DFT results

At the PET-OMat-S (machine-learned potential) level, Ga4PAs3 [P3m1] (at 4.5 GPa) shows a cell volume per atom of 21.7 Å3/atom.
According to MACE-MPA-0 (machine-learned potential), MgZn2O3 [Imm2] (at 5 GPa) has a cell volume per atom of 11.9 Å3/atom.